Simulation summary

HSE06+D3(BJ) run on zirconium trisulfide (ZrS3) (P21/m, no. 11), substitutional Ge on the S site (site 2 of 3), 1 out of 24 finished: theoretical HOMO-LUMO gap = 0.000 eV
HSE run on chromium (Cr) (Pm-3n, no. 223), substitutional Mg atom (12-fold site), 6.25% Mg substitution finished: N(E) within ~0.4 eV of E_F = 0.488 states/eV per atom
HSE run on LiLuS2 (I41/amd, no. 141) finished: theoretical energy band gap = 2.98 eV
r²SCAN run on Ti4CrGa3 (100) (I4/mmm, no. 139), t_film = 10.7 Å finished: WF = 4.53 eV
GGA-PBEsol run on SrAuZn2Ga (I4mm, no. 107), neutral Zn vacancy, 25-atom cell, chemical potentials of the pure elements finished: formation enthalpy = 0.91 eV
r²SCAN run on rhombohedral bismuth selenide (R-3m, no. 166), substitutional vanadium on the Bi site, 1 out of 14 (remark: doubtful: the run may have ended in a false, metastable or unconverged electronic or spin state) finished: max. atomic spin moment m_s = 2.161 μB
SevenNet-0 (machine-learned potential) run on TaVPt2 (C2/m, no. 12) finished: average volume per atom = 15.7 Å³ per atom
HISS run on InGa6P3Sb4 (Cm, no. 8) finished: theoretical HOMO-LUMO gap = 0.129 eV
HSE run on HfTi2Se, (110)-oriented slab, approximately 10 Å thick, indexed in the ordered unit cell, with Mo on the outermost Ti sites finished: WF = 3.45 eV
PBEsol+DMFT run on Au5Sn (R32), Co substituting for Sn, 1 in 4 finished: maximum dynamically screened moment of a d shell in the paramagnetic state = 1.832 μB, maximum short-time (τ = 0) d-shell moment = 1.931 μB
r²SCAN run on Sr2AgPdNi7Au (P-6m2, no. 187) finished: formation energy from the elements = -0.05 eV/atom
PET-OMat-S (machine-learned potential) run on FeSi (Pm-3m), Hf substituting for Fe, 1 in 16 finished: energy of substitution = 3.18 eV
LDA+SOC run on phosphonium bromide (PH4Br) (P4/nmm, no. 129), neutral H interstitial, cell size N_atoms = 48 (remark: doubtful: differences from other cells or methods may come from unequal k-meshes, smearings or other settings) finished: max. atomic spin moment m_s = 0.255 μB
r²SCAN run on Mn3Cr4Fe3CoSi5 (R3m, no. 160) (remark: doubtful) finished: formation energy from the elements = -0.24 eV/atom
TM run on BaTiAs2O8 (P-3), Sn substituting for As, 1 in 6 finished: total spin magnetic moment of the cell = 1 μB, max. atomic spin moment m_s = 0.495 μB
HSE run on Mg3Nb6O11 (P-3m1), Li substituting for Nb, 1 in 12 (remark: doubtful: it includes the strain energy of another functional's geometry) finished: energy of substitution = 1.73 eV